crystal  case  theory  remark  result
β-Si3N4(0001) surface with 6.0 OH groups and 6.0 NH groups per nm²  etch step (*N)2(*NH)SiF + HF(g) + H2O(g) → (*N)2SiF2···*NH2 + H2O(g) (HF adding across the Si-N back bond (to *NH), with H2O as the proton's relay), 1.50 nm² cell  HSE06-D3(BJ)//r2SCAN+rVV10  one edge is a state of the slab's back; the surface is metastable, as it has a lower form  vacuum-referenced energy of the slab's lowest unoccupied state after reaction and desorption of any volatile product -2.01 eV
Si(110), with one H on each top Si atom  etch step (*Si)(*SiH)2SiH + HBr(g) → (*Si)(*SiH)2SiBr + H2(g) (HBr replacing H), 1.25 nm² cell  r2SCAN+rVV10  its k-points omit Γ, so the gap may be too wide  vacuum-referenced energy of the slab's lowest unoccupied state after reaction and desorption of any volatile product -3.39 eV
α-cristobalite SiO2(101) surface with 4.9 single silanol groups/nm²  reaction O-SiH3* + H → O-SiH2* + H2 (hydrogen abstraction by a radical; following O-H* + SiH3(NiPr2) → O-SiH3* + HNiPr2; the grafted Si is bonded to one O of the surface), 1.63 nm² cell  HSE06-D3(BJ)//r2SCAN+rVV10  -  E_LUMO − E_vac of the slab after reaction, with any gaseous byproduct removed -3.05 eV
H-Ge(110) surface with each top Ge atom singly terminated  etch step (*Ge)(*GeH)2GeF + HF(g) + HF(g) → (*Ge)(*GeH)GeF2 + *GeH2 + HF(g) (HF breaking the Ge-Ge chain bond, with a second HF as the proton's relay), 1.36 nm² cell  HSE06-D3(BJ)//r2SCAN+rVV10  its k-points omit Γ, so the gap may be too wide  vacuum-referenced energy of the slab's lowest unoccupied state after reaction and desorption of any volatile product -3.04 eV
otherwise clean Si(001)-2×1  reaction F* + H* → HF(g) (recombinative desorption) at the two atoms of one dimer (Si-F and Ge-H), 2.36 nm² cell  HSE06-D3(BJ)//r2SCAN+rVV10  its k-points omit Γ, so the gap may be too wide  E_LUMO − E_vac of the slab after reaction, with any gaseous byproduct removed -4.53 eV
hydroxylated β-Ga2O3(010), with 5.8 terminal OH and 5.8 bridging OH per nm²  etch step *Ga + *OH + HF(g) → *Ga-F + H2O(g) (HF turning OH into H2O), 1.37 nm² cell  HSE06-D3(BJ)//r2SCAN+rVV10  -  vacuum-referenced energy of the slab's lowest unoccupied state after reaction and desorption of any volatile product -3.55 eV
H-covered 4H-SiC(0001) with one adatom bound to each topmost Si  etch step (*C)3SiH + CH3(g) → (*C)3Si• + CH4(g) (CH3• taking H), 0.98 nm² cell  HSE06-D3(BJ)//r2SCAN+rVV10  on the hexagonally stacked one of this polytype's two terraces  vacuum-referenced energy of the slab's lowest unoccupied state after reaction and desorption of any volatile product -3.42 eV